Computed values

Compound & Symmetry & Functional & Remark & Result \\
\hline
AsClSe & No. 160 & rev-vdW-DF2 & - & hole effective mass mh* harmonically averaged over directions 0.763 m_e; polycrystalline shear modulus in the Voigt-Reuss-Hill approximation 15.98 GPa; E_Hill 40.72 GPa; single-crystal elastic constant C11 80.33 GPa; single-crystal elastic constant C12 25.16 GPa \\
Mg2PbO4 & Fd-3m & PBEsol & doubtful: two programs disagree under PBEsol & hole effective mass mh* harmonically averaged over directions 0.407 m_e \\
KRbBi2S4 & C2 & AM05 & - & hole effective mass mh* harmonically averaged over directions 3.147 m_e \\
AlAsGaSb & No. 156 & r2SCAN & - & hole effective mass mh* harmonically averaged over directions 0.166 m_e; polycrystalline shear modulus in the Voigt-Reuss-Hill approximation 38.40 GPa; E_Hill 95.72 GPa; single-crystal elastic constant C11 120.2 GPa; single-crystal elastic constant C12 40.22 GPa \\
CaGa₂O₄ & No. 227 & r2SCAN & - & hole effective mass mh* harmonically averaged over directions 3.493 m_e \\
AsS₂Sb₃Se₄ & No. 8 & rVV10 & doubtful: the gap is so narrow that the bands may be inverted & hole effective mass mh* harmonically averaged over directions 0.182 m_e \\
PbCd2Se2S & Cm & r2SCAN & doubtful & hole effective mass mh* harmonically averaged over directions 0.977 m_e \\
Ba₂Cl₃I & No. 8 & r2SCAN+rVV10 & doubtful & hole effective mass mh* harmonically averaged over directions 1.624 m_e \\